Computed values

We ran PBE+D3 on Ta2AlC MAX phase (P63/mmc) (remark: the same as without the splitting, since it is a metal in PBE+D3) and found that its NAC-corrected ω_max at Γ is 677 cm^-1.
We ran revPBE on spinel Cr2CdO4 (No. 227) and found that its NAC-corrected ω_max at Γ is 630 cm^-1.
When silver tungsten oxide (Ag2WO4) (No. 34) is calculated with RPBE, the NAC-corrected ω_max at Γ is 861 cm^-1.
When hexagonal CuS is calculated with HSE06+D3 (remark: the same as without the splitting, since it is a metal in HSE06+D3), the NAC-corrected ω_max at Γ is 531 cm^-1.
We ran HSE06+D3 on cesium hafnium fluoride (Cs2HfF6) (No. 164) and found that its NAC-corrected ω_max at Γ is 587 cm^-1.
We ran vdW-DF-cx on Na2IrO3 (C2/m) (remark: the same as without the splitting, since it is a metal in vdW-DF-cx) and found that its NAC-corrected ω_max at Γ is 538 cm^-1.
When α-IrLi2O3 (No. 12) is calculated with HSE, the NAC-corrected ω_max at Γ is 679 cm^-1.
We ran r2SCAN+D3 on nickel oxide (NiO) (No. 225) (remark: D3 may have made this false; with HSE06's ε∞) and found that its NAC-corrected ω_max at Γ is 602 cm^-1 and its zone-center LO phonon frequency is 602 cm^-1. Experiment gives it a zone-centre LO phonon of 560 cm⁻¹ (NaCl-type, 298 K, black NiO, cation deficient, infrared).